DFT results

crystal & space group & system & functional & remark & maximum zone-center phonon frequency (no LO-TO splitting) [1/cm] \\
\hline
Ag1 Be1 Na1 Se4 Si1 & I$\bar{4}$ & uniaxial strain ε = -1.6% along [110] & r²SCAN & without LO-TO splitting & 490 \\
N4 Ti4 Zr1 & I4/m & ε$_{biax}$ = -4.5% in the (001) plane & MACE-MPA-0 (machine-learned potential) & without LO-TO splitting & 686 \\
Mg4AuAl & I422 & - & GGA-PBEsol & without LO-TO splitting & 326 \\
Be1 Cd4 S1 Se4 & Imm2 & - & PET-OMAD-S (machine-learned potential) & without LO-TO splitting & 467 \\
Br2 Cl6 I3 Sb1 & P$\bar{1}$ & at 6 gigapascals & DFT-LDA & without LO-TO splitting & 350 \\
Al6 Rh1 Ti1 & P4/mmm & - & HSE & without LO-TO splitting & 368 \\
Ga2 Mg1 Ti1 & P4/mmm & - & HSE & without LO-TO splitting & 328 \\
Lu1 Sb1 Te1 & I4/mmm & - & GGA-PBEsol & without LO-TO splitting & 132 \\
Sn1 Zr3 & P6$_{3}$/mmc & - & r²SCAN & without LO-TO splitting & 203 \\
ε-Au$_{3}$In & - & - & GGA-PBEsol & without LO-TO splitting & 159 \\
Sr3SbBr3 & Pm-3m & - & r²SCAN & without LO-TO splitting & 162 \\
Ni1 O8 Re2 & P$\bar{3}$m1 & ε$_{biax}$ = +2% in the (0001) plane & r2SCAN+rVV10 & without LO-TO splitting & 1032 \\